Calculations on Ruddlesden–Popper Ba3Zr2O7 with r2SCANh yield a calculated band gap of 4.5 eV.

Calculations on P_{C} (site 2 of 2) in molybdenum carbide Mo2C (P-31m) (1 in every 9 substituted) with vdW-DF3-opt1 yield a DOS within ~0.4 eV of E_F of 0.680 states/eV per atom.

With r2SCAN+SOC, we obtain for the palladium gold selenide Pd2AuSe3 (P-3m1) a DOS within ~0.4 eV of E_F of 0.336 states/eV per atom.

Calculations on a (001)-oriented surface of PbVO3Cl (Pnma) (10.7 Å slab) with r2SCAN yield an average nearest-neighbor distance ⟨d_NN⟩ of 2.038 Å, a film thickness measured between the outermost atomic centers of 10.53 Å and a shortest interatomic distance d_min of 1.588 Å.

With SevenNet-l3i5 (machine-learned potential), we obtain for the titanium tungsten phosphide TiWP2 (P-3m1) a cell volume per atom of 15 Å3/atom.

With PBEsol+DMFT, we obtain for intermetallic NiAg2Al3 (P-6m2) a long-time d-shell moment in the paramagnet (maximum over sites) of 0.041 μ_B and an instantaneous d-shell moment (maximum over sites) of 0.921 μ_B.

Calculations on intermetallic IrCu8 (I4/mmm) with optB86b-vdW (remark: doubtful: it includes the strain energy of another functional's geometry) yield an E_form of 0.0 eV/atom.

Calculations on intermetallic Fe2Co3Ni2 (R3m) with r2SCAN+rVV10 yield a DOS within ~0.4 eV of E_F of 0.856 states/eV per atom, a near-E_F spin polarization of -68.96 % and a largest atomic spin magnetic moment of 2.892 μ_B.

Calculations on a neutral O vacancy (4-fold site) in CaCr2HfO6 (R3) (40-atom cell) with r2SCAN+rVV10 yield a total magnetization of the cell of 0.000 μ_B and a largest atomic spin magnetic moment of 2.818 μ_B.

With r2SCAN, we obtain for Hg_{Ag} in calcium silver sulfide CaAg2S2 (P-3m1) (1 in every 18 substituted) a calculated largest gap near E_F of 0.595 eV and a calculated energy gap between occupied and unoccupied states of 0.000 eV.

With r2SCAN, we obtain for intermetallic Zr3Ti2Pt (Cmmm) a mass density of 8.025 g/cm^3, an average nearest-neighbor distance ⟨d_NN⟩ of 2.892 Å, a cell parameter a of 4.524 Å, a cell length b of 14.46 Å, a c of 3.570 Å and an avg. distance from Ti to its 14 NNs of 3.131 Å.

Calculations on Li_{i}⁰ in indium gallium arsenide In6GaAs7 (I-4m2) (28-atom simulation cell, with respect to the elemental phases) with r2SCAN yield an E_form of 0.0 eV.

With PBEsol, we obtain for intermetallic Nb2W3Mo4 (P-3m1) (remark: without LO-TO splitting) a highest Γ-point phonon frequency of 254 cm^-1.

Calculations on a (100)-oriented surface of intermetallic MgAgCu2 (I-4m2) (3.8 Å slab) with HSE06 yield a calculated band gap of 0.0 eV.

Calculations on a neutral Se vacancy (5-fold site) in Co9Se8 (I4/mmm) (34-atom cell, Co-rich) with r2SCAN (remark: doubtful: it includes the strain energy of another functional's geometry) yield an E_form of 2.8 eV.

With PBEsol+DMFT, we obtain for a (001)-oriented surface of ruthenium phosphide RuP3 (P-1) (18.1 Å slab) a long-time d-shell moment in the paramagnet (maximum over sites) of 0.082 μ_B, an instantaneous d-shell moment (maximum over sites) of 1.431 μ_B and a QP mass enhancement of 1.058.

Calculations on Bi_{S} in Ag2In2STe3 (C2) (1 in every 4 substituted) with HSE06 yield a calculated largest gap near E_F of 0.367 eV and a calculated energy gap between occupied and unoccupied states of 0.000 eV.

Calculations on Sn_{Zn}⁰ in intermetallic La5Zn2Sn (I4/mcm) (32-atom supercell) with MS-PBEl yield a DOS within ~0.4 eV of E_F of 1.141 states/eV per atom.

With PBEsol, we obtain for Sn substituting for Ta in Zn3Ta2O8 (C2/c) (1 in 4) a total magnetization of the cell of 0.999 μ_B and a largest atomic spin magnetic moment of 0.194 μ_B.

Calculations on In_{Ge} (site 2 of 3) in lanthanum palladium zinc germanide La2Pd3ZnGe4 (C222) (1 in every 12 substituted) with optB88-vdW yield a DOS within ~0.4 eV of E_F of 0.421 states/eV per atom.

Calculations on Sc4MoAl3 (I4/mmm) with HSE06 yield a DOS within ~0.4 eV of E_F of 0.402 states/eV per atom.

Calculations on N_{i}⁰ in zirconium niobium molybdenum nitride ZrNb2MoN4 (P3m1) (32-atom simulation cell, with respect to the elemental phases) with MS1 (remark: doubtful: it includes the strain energy of another functional's geometry) yield an E_form of 3.5 eV.

With r2SCAN+D3(BJ), we obtain for In4Pb3GeTe4 (Pm) (remark: doubtful: the cell and its end members may not have kept one structure) an enthalpy of mixing ΔH_mix from the R-3m end members InGeTe and InPbTe of 0.476 meV atom⁻¹.

Calculations on a (11-20)-oriented surface of Mg2Cd2S3Te (P3m1) (8.4 Å slab) with r2SCAN yield an electron affinity of 3.5 eV.

Calculations on the titanium iron ruthenium silicide Ti3Fe5RuSi3 (Imm2) with r2SCAN yield an aggregate shear-wave velocity V_S of 4.741 km s⁻¹ and a Debye temperature derived from elastic moduli of 690.6 K.

Calculations on SrCa2Al (P4mm) with HSE06 (remark: doubtful: it includes the strain energy of another functional's geometry) yield an E_form of -0.1 eV/atom.

With BLYP, we obtain for a neutral Zr vacancy in tetragonal ZrOS (P4/nmm) (24-atom cell, from the pure elements) (remark: doubtful: it includes the strain energy of another functional's geometry) an E_form of 9.9 eV.

With SevenNet-l3i5 (machine-learned potential), we obtain for Nb4CoRh3 (Fmm2) (remark: doubtful: the cell and its end members may not have kept one structure) an enthalpy of mixing ΔH_mix from the Pmma end members NbRh and NbCo of 21.40 meV atom⁻¹.

With r2SCAN, we obtain for a (11-20)-oriented surface of titanium indium nitride Ti2InN (R-3m) (6.1 Å slab) a WF of 3.6 eV.

With TASK, we obtain for a (010)-oriented surface of Ga3PAs2 (Cc) (11.8 Å slab) an electron affinity of 3.6 eV.

With PBEsol, we obtain for the (010) surface of SrMgZn2F8 (Cmmm) (10.6 Å film) an electron affinity of 3.2 eV.

Calculations on a (110)-oriented surface of Ag2SiAs2 (I-42d) (12.0 Å slab) with HSE06 yield a calculated smallest valence-to-conduction band gap at the same k-point of 1.598 eV.